Simulation summary

| Crystal | Case | Method | Quadrupole coupling eQVzz/h of ²⁷Al [MHz] | Field-gradient asymmetry η | Net spin on the atom (in its Voronoi cell) [electrons] | Net s spin on the atom (in its PAW sphere) [electrons] | Net p spin on the atom (in its PAW sphere) [electrons] | Net d spin on the atom (in its PAW sphere) [electrons] |
|---|---|---|---|---|---|---|---|---|
| 2H-AlN | Sb replacing N (SbN), charge -1, spin 1/2, about Cs symmetry, nucleus: Al with 4 N at 1.86 to 1.93 Å and 1 Al at 2.63 Å, 2.63 Å from the atom with the most spin, mean of 2 alike | HSE06 hybrid DFT | 3.10 | 0.62 | 0.106 | 0.001 | 0.015 | 0.015 |